First-principles data

When a neutral Si vacancy defect in rhombohedral zinc silicon nitride (space group R3m, #160) (28 atoms per supercell, pure elements as reference) is calculated with vdW-DF-C09 (remark: doubtful: it includes the strain energy of another functional's geometry), the formation energy E_f is 5.6 eV.
When a 2D sheet of monoclinic VLuS6 (space group Pm, #6) (1 layer thick) is calculated with PBE+D3(BJ), the D(E) averaged from about 0.2 eV below to about 0.2 eV above EF is 0.276 states/eV per atom.
We ran r²SCAN on rhombohedral Nb2LiNaO6 (space group R3, #146) (remark: doubtful: it includes the strain energy of another functional's geometry) and found that its mixing energy relative to LiNbO3 and NaNbO3 in the R3c structure is 15.41 meV per atom.
When the (001) surface of W4Mo3 (space group I4/mmm) (11.0 Å film) is calculated with GGA-PBEsol, the γ_surf is 4.3 J/m^2.